crystal, case, method, remark, result
amorphous InGaZnO4 network, "reaction Ga-O + CH3OH → Ga-OCH3 + H-O of one molecule with one Ga-O bond, at one 1.91 Å bond picked for a low transition state, with the attacked Ga bonded to 5 O, and the leaving O to 2 Ga and 1 In at angles of 104° and 105° to the bond, in the product", r2SCAN+rVV10, a learned potential made the glass; other bonds change too, Bader charge of the attacked Ga 1.95 e; Bader charge of the leaving O -1.32 e; Bader charge of the molecule's O -1.22 e; Bader charge of the transferred H 0.66 e
amorphous Ga2O3 network, "reaction Ga-O + H2 → Ga-H + H-O of one molecule with one Ga-O bond, at one 1.84 Å bond picked as typical, with the attacked Ga bonded to 5 O, and the leaving O to 3 Ga at angles of 99° and 129° to the bond, in the product", r2SCAN+rVV10, a learned potential made the glass; reducing the cations instead may be far more favourable; the attacked bond doesn't fully break, Bader charge of the attacked Ga 1.84 e; Bader charge of the leaving O -1.29 e; Bader charge of the molecule's attacking H -0.45 e; Bader charge of the transferred H 0.62 e